Computed values

compound  symmetry  system  theory  bulk modulus K [GPa]  experiment
Lu3Co2Zn  No. 123  on the lattice of Y3Co2Zn  PET-OMat-S (machine-learned potential)  56  -
HfNbN  No. 129  -  PET-OMat-S (machine-learned potential)  210  -
Pt5PbGe  No. 123  -  DFT (r2SCAN)  194  -
Ni2CuAl3  No. 156  -  DFT (r2SCAN)  138  -
NaSnF2Br  No. 11  -  PET-MAD-S 1.6 (machine-learned potential)  26  -
LaNiGa5  P4/mmm  -  SevenNet-0 (machine-learned potential)  76  -
CdSbSe2Cl  No. 12  -  hybrid DFT (HSE06)  23  -
Ga6NP4As  No. 156  -  GFN1-xTB (tight binding)  69  -
Pd5Ni  P-62m  -  MACE-MPA-0 (machine-learned potential)  150  -
GaBN2  No. 115  -  DFT (PBEsol)  264  -
Na2Ge4O9  No. 29  -  DFT (PBEsol)  70  -
WMoRu2  No. 123  -  DFT (PBEsol)  319  -
Ga3NP2  No. 156  -  PET-OMat-S (machine-learned potential)  88  -
MoFe4Au  No. 216  -  EAM (force field)  200  -
V2MoSi2  No. 127  -  hybrid DFT (HSE06)  225  -
NbNi2Sn  No. 225  -  DFT (r2SCAN)  188  -
La6Zn4CdSi  No. 65  -  DFT (r2SCAN)  51  -
ScMoN2  No. 25  -  PET-MAD-S 1.6 (machine-learned potential)  239  -
MnIr8  I4/mmm  -  DFT (r2SCAN)  330  -
Sc6MoO12  No. 148  -  hybrid DFT (HSE06)  180  -
CuAgMgSiSe2Te2  No. 5  -  PET-OMat-S (machine-learned potential)  47  -
Hg2Mg3Se5  No. 160  -  SevenNet-0 (machine-learned potential)  45  -
SrMgGe4  P6/mmm  -  DFT (r2SCAN)  49  -
Ca3As2  No. 194  -  PET-OMat-S+D3(BJ) (machine-learned potential)  38  -
Ca2MgPd4Ga3  No. 115  -  PET-OMat-S (machine-learned potential)  72  -
Cu2MnTiS4  No. 42  on the lattice of Cu2MnZrS4  DFT (r2SCAN)  61  -
Sr2MgGa2As4  No. 12  -  MACE-MPA-0 (machine-learned potential)  42  -
BaBi2S6  No. 162  -  DFT (PBEsol)  34  -
Cd5HgS5Te  No. 156  -  DFT (PBEsol)  56  -
YAgAl  No. 187  -  DFT (PBEsol)  81  -
Ag2Cu3CoSn2  No. 6  -  PET-OMat-S (machine-learned potential)  97  -
α-cristobalite GeO2  P41212  -  DFT (PBEsol)  18  GeO2 (rutile, P42/mnm): bulk modulus = 257.6 GPa (ultrasonics)